Simulation summary

At the PET-OMat-S+D3(BJ) (machine-learned potential) level, ordered MgSe₀.₂Te₀.₈ [No. 82] (remark: without LO-TO splitting) shows a top zone-centre optical mode of 287 cm^-1.

According to GFN1-xTB (tight binding), TaSi₅C₆ [No. 156] (remark: without LO-TO splitting) has a top zone-centre optical mode of 795 cm^-1.

According to PET-OMat-S (machine-learned potential), Ag₂CuSn [No. 156] (remark: without LO-TO splitting) has a top zone-centre optical mode of 180 cm^-1.

At the PET-OMat-S (machine-learned potential) level, HfNbVWO₈ [No. 47] (remark: without LO-TO splitting) shows a top zone-centre optical mode of 742 cm^-1.

According to PET-MAD-S 1.6 (machine-learned potential), HgAlGaSe₄ [No. 82] (remark: without LO-TO splitting) has a top zone-centre optical mode of 366 cm^-1.

At the DFT (PBEsol) level, WPt [No. 123] (remark: without LO-TO splitting) shows a top zone-centre optical mode of 167 cm^-1.

At the PET-OMAD-S+D3(BJ) (machine-learned potential) level, ordered In₀.₈Al₀.₂As [No. 160] (remark: without LO-TO splitting) shows a top zone-centre optical mode of 358 cm^-1.

According to MACE-MPA-0 (machine-learned potential), TaVMoC3 [P3m1] (remark: without LO-TO splitting) has a top zone-centre optical mode of 616 cm^-1.

At the SevenNet-l3i5 (machine-learned potential) level, Li₃Ag₃H₅Br [No. 156] (remark: doubtful: it relaxed to a cell whose proportions differ from the given one's by over 8%; without LO-TO splitting) shows a top zone-centre optical mode of 1020 cm^-1.

At the SevenNet-0 (machine-learned potential) level, Ag₂SiF₆ [No. 225] (remark: without LO-TO splitting) shows a top zone-centre optical mode of 684 cm^-1.

According to PET-OMat-S (machine-learned potential), In3Ga2N3As2 [Imm2] (remark: without LO-TO splitting) has a top zone-centre optical mode of 481 cm^-1.

At the GFN1-xTB (tight binding) level, CaF2-type NiSi₂ (at p = 8 GPa) (remark: without LO-TO splitting) shows a top zone-centre optical mode of 247 cm^-1.

According to PET-OMat-S (machine-learned potential), Cr2MoO9 [P4/mmm] (remark: without LO-TO splitting) has a top zone-centre optical mode of 705 cm^-1.

At the DFT (PBEsol) level, cubic AgNbO₃ (remark: without LO-TO splitting) shows a top zone-centre optical mode of 501 cm^-1.

At the GFN1-xTB (tight binding) level, Pb₄SSe₂Te [No. 8] (remark: without LO-TO splitting) shows a top zone-centre optical mode of 249 cm^-1.

According to PBE+D3(BJ), HfTe2 [P-3m1] (remark: without LO-TO splitting) has a top zone-centre optical mode of 185 cm^-1.